Simulation summary

r2SCAN meta-GGA run on AlOs (Pm-3m), vacancy-mediated migration of ruthenium, substitutional on the Os site, paired with V_Os (remark: not checked against measurements; an upper bound; activation energies built on it missed their lab check) finished: Em (3D) = 2.83 eV, energy of the highest solute–vacancy exchange transition state above the lowest-energy solute–vacancy pair = 2.40 eV
RPBE on r2SCAN geometries run on ZrB2 (P6/mmm), Sc migration by the vacancy mechanism, on Zr's site, paired with a vacancy of Zr (remark: not checked against measurements; activation energies built on it missed their lab check) finished: barrier to migration parallel to the (001) plane = 5.73 eV, upper bound on the barrier to 3D long-range migration, Em = 8.01 eV, energy of the highest solute–vacancy exchange transition state above the lowest-energy solute–vacancy pair = 4.64 eV
optB86b-vdW on r2SCAN geometries run on RhSi (Pnma), Zr migration by the vacancy mechanism, on Rh's site, paired with a vacancy of Rh, axes b < a < c (remark: not checked against measurements; an upper bound; activation energies built on it missed their lab check) finished: Em along [010] = 2.58 eV, upper estimate of the hopping barrier for two-dimensional migration within the (001) plane = 2.76 eV, upper bound on the barrier to 3D long-range migration, Em = 3.47 eV, energy of the highest solute–vacancy exchange transition state above the lowest-energy solute–vacancy pair = 1.06 eV
RPBE on r2SCAN geometries run on Ti3SiC2 (P63/mmc), vacancy-mediated migration of calcium, substitutional on the Si site, paired with V_Si (remark: not checked against measurements; activation energies built on it missed their lab check) finished: barrier to migration parallel to the (001) plane = 0.86 eV, energy of the highest solute–vacancy exchange transition state above the lowest-energy solute–vacancy pair = 0.78 eV
optB86b-vdW on r2SCAN geometries run on Zr (P63/mmc), vacancy-mediated migration of hafnium, substitutional on the Zr site, paired with V_Zr (remark: not checked against measurements) finished: barrier to migration parallel to the (001) plane = 0.75 eV, upper bound on the barrier to 3D long-range migration, Em = 0.86 eV, energy of the highest solute–vacancy exchange transition state above the lowest-energy solute–vacancy pair = 0.75 eV, impurity–vacancy binding energy (positive if attractive) = 0.01 eV
PBEsol on r2SCAN geometries run on RhAl (Pm-3m), Si migration by the vacancy mechanism, starting from Si on Rh's site and a vacancy of Rh, whose lowest pair has Si moved to Al's site (remark: not checked against measurements; an upper bound; activation energies built on it missed their lab check) finished: Em (3D) = 2.90 eV, energy of the highest solute–vacancy exchange transition state above the lowest-energy solute–vacancy pair = 0.86 eV
RPBE run on theta-TaN (P-6m2), Zr migration by the vacancy mechanism, path: the lowest for long-range travel, on Ta's site, paired with a vacancy of Ta (remark: not checked against measurements) finished: diffusion energy barrier = 3.84 eV
GGA-PBEsol run on monoclinic ZrO2 (P21/c), Ge migration by the interstitial mechanism, path: the lowest for long-range travel within one plane, charge 0 (remark: not checked against measurements) finished: diffusion energy barrier = 2.76 eV